Calculated properties

* half-Heusler MgNiBi, (110) slab, 4.4 Å film: PET-OMat-S (machine-learned potential) surface energy 0.74 J/m²
* MgTe3 (space group P-421m), (100) surface, 3.9 Å film: PET-OMat-S (machine-learned potential) surface energy 0.20 J/m²